First-principles data

formula, space group, method, cell volume per atom [Å³ per atom]
tetragonal GeC, "P42/mnm, #136", rSCAN, 12.5